According to rev-vdW-DF2//r2SCAN+rVV10, the reaction [C5H14NSi]* + TiBr4 → Br* + [C5H14NSi]TiBr3* at a full inhibitor layer of (dimethylamino)trimethylsilane (bound by SiMe3(NMe2) → SiC5H14N* + ½ H2; 1.9 per nm²) on bare Ru(0001) (1.57 nm² cell) (remark: not checked against measurements) has a reaction energy from the separated reactants to the adsorbed products of -0.64 eV. According to rev-vdW-DF2//r2SCAN+rVV10, the reaction MoCl5 → MoCl4* + Cl* at a full inhibitor layer of benzoic acid (bound by PhCOOH → C7H5O2* + ½ H2; 2.0 per nm²), less one molecule per cell, on W(110) (clean surface) (1.48 nm² supercell) (remark: not checked against measurements; from a constrained structure, not a true saddle) has a transition-state energy referenced to the reactants at infinite separation of -6.42 eV and a ΔE_TS = E_TS(with inhibitor) − E_TS(without inhibitor), best site on each surface of -0.28 eV. According to r2SCAN+rVV10, the reaction O-H* + HfCl4 → O-HfCl3* + HCl at a full inhibitor layer of CF3C2H4SH (bound by CF3C2H4SH + OH* → C3H4SF3* + H2O; 3.3 per nm²), less one molecule per cell, on amorphous HfO2 surface bearing 6.7 OH groups per nm² (1.19 nm² supercell) (remark: one patch of a glass that a learned potential made) has a TS bond length of the reacting H–Cl pair of 1.41 Å, a TS bond length of the reacting Hf–O pair of 1.94 Å, a TS bond length of the reacting O–H pair of 1.44 Å and a TS bond length of the reacting Hf–Cl pair of 2.88 Å. According to r2SCAN+rVV10, the reaction Ru(cymene)(chd·H)* + H2 → Ru(chd·H)(H2)* + cymene (with further changes of bonds) on amorphous SiO2 with 4.1 OH per nm², carrying the product of O-H* + Ru(cymene)(chd) → O-Ru(cymene)(chd·H)* (1.45 nm² cell) (remark: not checked against measurements; a lower path may exist; one patch of a glass that a learned potential made; the precursor's own reaction is doubtful; the saddle covers only part of the step; the slab has a lower form) has an activation barrier from the adsorbed state of 1.35 eV and a transition-state energy referenced to the reactants at infinite separation of 1.21 eV. At the transition-state theory on optB88-vdW//r2SCAN+rVV10 level, the reaction [C6H6N]* + Ir(MeCp)(chd) → MeCp* + [C6H6N]Ir(chd) (Ir(MeCp)(chd) = (1,3-cyclohexadiene)(methylcyclopentadienyl)iridium) at a full inhibitor layer of aniline (bound by aniline → C6H6N* + ½ H2; 5.4 per nm²), less one molecule per cell, on Cu(111) (clean surface) (1.48 nm² surface unit cell, gas-phase pressure of 10 Pa) (remark: not checked against measurements; an inhibitor lifts off the surface, over an unknown barrier; from a constrained structure, not a true saddle; includes a rearrangement of the surface; the products lie above the transition state; the top may be a constrained point on the way into the layer; with estimated vibrations) shows an Arrhenius E_a of the reaction from the adsorbed state at 250 °C of 2.06 eV, a log10[k(250 °C)/s⁻¹] for the adsorbed precursor state reacting of -6.1, a log10(k_rev/s⁻¹) at 250 °C of 7.0 and a log10 of the reactive sticking coefficient at 250 °C of -22.9. At the optB88-vdW//r2SCAN+rVV10 level, tetrakis(dimethylamido)hafnium adsorbed on a full inhibitor layer of butanethiol (bound by BuSH → C4H9S* + ½ H2; 5.0 per nm²) on Mo(110) surface covered by half a monolayer of oxygen on triply coordinated sites in a (2×1) pattern (1.82 nm² supercell) (remark: not checked against measurements) shows an energy change on adsorption of the intact molecule (negative if bound) of -0.94 eV. At the transition-state theory on ωB97M-V//r2SCAN+rVV10 level, the reaction N-H* + HfCp(NMe2)3 → N-Hf(C5H5)(NMe2)2* + HNMe2 (HfCp(NMe2)3 = (cyclopentadienyl)tris(dimethylamido)hafnium) on Cl/NH-terminated β-Si3N4(0001) (6.0 Cl nm⁻², 6.0 NH nm⁻²) (1.50 nm² surface unit cell, gas-phase pressure of 10 Pa) (remark: r2SCAN+rVV10 missed its lab check on sticking probabilities; a higher saddle may lie on the way; an unconfirmed saddle; an upper limit; with estimated vibrations) shows a log10[k(250 °C)/s⁻¹] for the adsorbed precursor state reacting of -24.0. At the transition-state theory on rev-vdW-DF2//r2SCAN+rVV10 level, the reaction O-H* + Hf(MeCp)2Me2 → O-Hf(MeCp)2Me* + CH4 (Hf(MeCp)2Me2 = dimethylbis(methylcyclopentadienyl)hafnium) on O-terminated TiN(111) with 1 ML O on the sites of the next N layer and H on 1/3 of the O atoms (1.62 nm² surface unit cell, gas-phase pressure of 10 Pa) (remark: this method missed its lab check on sticking probabilities; a higher saddle may lie on the way) shows an Arrhenius E_a of the reaction from the adsorbed state at 250 °C of 0.58 eV, a log10[k(250 °C)/s⁻¹] for the adsorbed precursor state reacting of 6.5 and a log10 of the reactive sticking coefficient at 250 °C of -3.2. At the transition-state theory on HSE06-D3(BJ)//r2SCAN+rVV10 level, the reaction F* + Hf(MeCp)2Me(OMe) → Me* + Hf(MeCp)2F(OMe) (Hf(MeCp)2Me(OMe) = methoxo(methyl)bis(methylcyclopentadienyl)hafnium) on amorphous Al2O3 with 7.2 F per nm² (2.22 nm² cell, gas at 10 Pa) (remark: r2SCAN+rVV10 missed its lab check on sticking probabilities; a lower path may exist; an unconfirmed saddle; one patch of a glass that a learned potential made; the slab has a lower form; with estimated vibrations) shows a log10[k(250 °C)/s⁻¹] for the adsorbed precursor state reacting of -3.2. At the transition-state theory on optB88-vdW//r2SCAN+rVV10 level, MoCl5 adsorbed on a full inhibitor layer of bis(dimethylamino)dimethylsilane (bound by SiMe2(NMe2)2 + H* → SiC4H12N* + C2H7N; 2.0 per nm²) on amorphous MoO3 slab with a surface OH density of 4.1 per nm², modeling the native oxide on molybdenum (1.46 nm² supercell) (remark: not checked against measurements; a structure isn't fully relaxed; one patch of a glass that a learned potential made; with estimated vibrations) shows an Arrhenius activation energy for molecular desorption (400 °C) of 0.84 eV, a log10 of the molecular desorption rate constant in s⁻¹ at 250 °C of 10.2, a log10 of the molecular desorption rate constant in s⁻¹ at 400 °C of 12.0 and a log10 of the molecular desorption rate constant in s⁻¹ at 550 °C of 13.2. According to transition-state theory on optB88-vdW//r2SCAN+rVV10, MoCl5 adsorbed on a full inhibitor layer of trimethoxy(propyl)silane (bound by Si(nPr)(OMe)3 → SiC6H15O3* + ½ H2; 1.4 per nm²), less one molecule per cell, on Co(0001) (clean surface) (1.47 nm² supercell) (remark: not checked against measurements; its electronic state is in doubt; with estimated vibrations) has an Arrhenius activation energy for molecular desorption (400 °C) of 4.14 eV, a log10 of the molecular desorption rate constant in s⁻¹ at 250 °C of -22.0, a log10 of the molecular desorption rate constant in s⁻¹ at 400 °C of -13.0 and a log10 of the molecular desorption rate constant in s⁻¹ at 550 °C of -7.4. At the transition-state theory on r2SCAN+rVV10 level, HfCl4 adsorbed on a full inhibitor layer of (dimethylamino)trimethylsilane (bound by SiMe3(NMe2) + H* → SiC3H9* + C2H7N; 3.3 per nm²) on Si-OH/Ge-H-terminated Si0.5Ge0.5(100), every dimer having OH on its Si and H on its Ge, on alternate sides of the row (1.22 nm² surface unit cell, gas-phase pressure of 10 Pa) (remark: not checked against measurements; one random arrangement of the alloy; with estimated vibrations) shows a log₁₀ of the equilibrium fractional surface coverage of the undissociated molecule at 250 °C, reactions excluded of -10.0. At the transition-state theory on HSE06-D3(BJ)//r2SCAN+rVV10 level, H2 adsorbed on AlN(0001), with NH2 on three in four of the top Al atoms and NH3 on the rest, carrying the product of N-H* + Ru(acac)2(CO)2 → N-Ru(acac)(CO)2* + Hacac (1.00 nm² supercell) (remark: not checked against measurements; the polar slab has an unscreened field; the precursor's own reaction is doubtful) shows a log10 of the molecular desorption rate constant in s⁻¹ at 450 °C of 13.1. At the optB88-vdW//r2SCAN+rVV10 level, the reaction Ru(chd)(CO)3 → Ru(CO)3* + chd* (Ru(chd)(CO)3 = tricarbonyl(1,3-cyclohexadiene)ruthenium) on model ruthenium native oxide, disordered RuO2 on Ru(0001), OH density 3.8 per nm² (1.57 nm² supercell) (remark: r2SCAN+rVV10 missed its lab check on barriers; its electronic state is in doubt; one patch of a glass that a learned potential made; the saddle may be that of another motion) shows a transition-state energy referenced to the reactants at infinite separation of 0.44 eV. According to r2SCAN+rVV10, the reaction O-H* + Mo(PhEt)2 → O-Mo(PhEt)(PhEt·H)* (Mo(PhEt)2 = bis(ethylbenzene)molybdenum) on model of the native oxide film on cobalt, wurtzite CoO(0001) with bridging OH at a surface density of 5.7 nm⁻² (1.40 nm² supercell) (remark: not checked against measurements) has a reaction energy from the separated reactants to the adsorbed products of -0.12 eV.